DFT results

formula  symmetry  case  functional  remark  result
Bi2CaS4  I422  -  PBEsol0  -  calculated smallest direct gap 2.002 eV
CS2 (carbon bisulfide)  P4_2/mnm  external pressure of 2 GPa  rVV10  -  volume 21.9 A^3/atom
Sn2IrNiSr  P4/nmm  -  vdW-DF-C09  -  D(E) averaged from about 0.2 eV below to about 0.2 eV above EF 0.624 states/eV per atom
Pt3NiTe4  Fmmm  (001) biaxial strain, ε∥ = +3%, ε⊥ = 0  OFR2  -  D(E) averaged from about 0.2 eV below to about 0.2 eV above EF 0.213 states/eV per atom
ScRb2SbS4  P2/m  -  r²SCAN  doubtful  electron effective mass m* 0.83 m_0
In7NSb6  R3m  -  PBEsol  -  D(E) averaged from about 0.4 eV below to about 0.4 eV above EF 0.151 states/eV per atom
PuNaKCl6  Cm  -  MGGAC  -  largest single-site spin moment (m_max) 4.284 μ_B
FeCoPtNi  Pmmm  +1% biaxial strain in the (001) plane  r²SCAN  doubtful  ⟨vF⟩ 4.648 10⁵ m/s
Al5Ga3PAs7  Pm  uniaxial strain ε = -1.6% along [001]  PBEsol  -  volume 22.3 A^3/atom
CFN  Pmmn  -  PBEsol+D3(BJ)  -  electron effective mass m* 1.70 m_0
CuOF  Pna21  -  r²SCAN  doubtful: it includes the strain energy of another functional's geometry  E_form -0.93 eV/atom
V2Si  I4/mcm  -  RPA@r2SCAN  -  E_form -0.43 eV/atom
AuGeSb  P2_13  -  PET-MAD-S 1.6 (machine-learned potential)  -  softest optical mode frequency at q = 0 (negative if unstable) 60.07 cm-1
TaCsH6  R-3  -  r²SCAN  doubtful  hole effective mass mh* harmonically averaged over directions 1.490 m_0
Ba3SnO4  Pmm2  -  r²SCAN  -  electron effective mass m* 0.47 m_0
SrFeHgGa2  P4/mmm  -  rSCAN  not the ground state; doubtful: it includes the strain energy of another functional's geometry  E_form -0.16 eV/atom